Ag₃AuS₆ (P1, no. 1); DFT (PBEsol); volume 19.9 Å³ per atom